First-principles data

ZnSr3N (No. 166), Mg atom occupying a Zn lattice site, 1-in-7 replacement | PBEsol | density of states within about 0.4 eV of the Fermi energy 0.762 states/eV per atom
La4As3Se (P2/c) | WC | density of states within about 0.4 eV of the Fermi energy 0.286 states/eV per atom
InPdTiMg (No. 99), Ge atom occupying an In lattice site, 1-in-8 replacement | vdW-DF-C09 | density of states within about 0.4 eV of the Fermi energy 0.781 states/eV per atom
GaIr2Mg2 (No. 127), neutral Mg vacancy, 40-atom simulation cell | r²SCAN | density of states within about 0.4 eV of the Fermi energy 0.216 states/eV per atom
Pb3PdNi2Lu3 (No. 189) | HSE06 | density of states within about 0.4 eV of the Fermi energy 0.351 states/eV per atom | mixing energy relative to LuNiPb and LuPdPb in the P-62m structure 30.67 meV/atom
AgCr4MnSe8 (I-4m2), Sb substituting for Se (next to 3 Cr and 1 Mn), 1 in 16 | r²SCAN | density of states within about 0.4 eV of the Fermi energy 0.259 states/eV per atom | near-EF spin polarization 55.33 % | cell spin magnetic moment 31.05 Bohr magnetons | maximum site-projected spin moment 4.317 Bohr magnetons
Cu13Pd3 (No. 38), neutral interstitial B, 32-atom simulation cell | HSE06 | density of states within about 0.4 eV of the Fermi energy 0.200 states/eV per atom
zincblende manganese mononitride | TPSS (remark: doubtful: the average over energy may be far from the value at the Fermi level itself, and can even change the other way) | density of states within about 0.4 eV of the Fermi energy 0.815 states/eV per atom
L12 titanium trialuminide (No. 221), Mo atom occupying an Al lattice site, 1-in-24 replacement | HSE06 | density of states within about 0.4 eV of the Fermi energy 0.391 states/eV per atom
Ni2CoRuSi8 (No. 69) | r2SCAN+SOC | density of states within about 0.4 eV of the Fermi energy 0.272 states/eV per atom
GaPdRh (No. 107), neutral Rh antisite on the Ga site, 27-atom simulation cell | r2SCAN+SOC | density of states within about 0.4 eV of the Fermi energy 0.739 states/eV per atom
Mo4Nb3Ti (No. 47), Hf atom occupying a Nb lattice site (site 1 of 2), with 8.33% hafnium | HSE06 | density of states within about 0.4 eV of the Fermi energy 0.836 states/eV per atom
β′-Mg9Si5, Ni atom occupying a Mg lattice site (11-fold site), 1-in-18 replacement | r²SCAN | density of states within about 0.4 eV of the Fermi energy 0.237 states/eV per atom
NbW3Se6Te2 (P3m1) | r²SCAN | density of states within about 0.4 eV of the Fermi energy 0.242 states/eV per atom
Co4Rh3Ru5Mo4 (No. 42) | r²SCAN | density of states within about 0.4 eV of the Fermi energy 0.794 states/eV per atom
FeMnSr3O7 (No. 107), N atom occupying an O lattice site (next to 1 Fe and 1 Mn), 1-in-28 replacement | HSE06 | density of states within about 0.4 eV of the Fermi energy 0.059 states/eV per atom | near-EF spin polarization 80.90 % | maximum site-projected spin moment 3.631 Bohr magnetons